Computed values

At the HSE06 ΔSCF on r2SCAN+rVV10 geometries level, a Cl atom (bonded to B) of intact adsorbed BCl3 on bare monoclinic HfO2(001) (coverage 0.95 per nm²) (remark: its lab check passed, but had no case like this; the surface is metastable, as it has a lower form; at best metastable, as a reacted form is lower; a bond of the surface opens) shows a core-level Cl 2p3/2 binding energy (from the vacuum level of the adsorbate-free surface, calibrated to one measured line) of 204.96 eV.